Calculated properties

- AlGa5P6 in P3m1: PET-OMAD-S+D3(BJ) (machine-learned potential) cell volume per atom 19.6 Å3/atom
- CaAuPtGe2 in I-4m2: r²SCAN cell volume per atom 19.7 Å3/atom